Crystal & System & Theory & Remark & Hf 4f7/2 binding energy shift relative to the substrate peak [eV] \\
\hline
clean m-HfO$_{2}$(001) & surface Hf atom (bonded to 6 O; 0.8 Å below the adsorbate-free surface's top heavy atom) beside intact adsorbed CHF3, areal coverage of 0.95 per square nanometer & PBEsol ΔSCF on r2SCAN+rVV10 geometries & its lab check passed, but had no case like this; the surface is metastable, as it has a lower form; a bond of the surface opens; less sure for a transition metal in a compound & -0.16 \\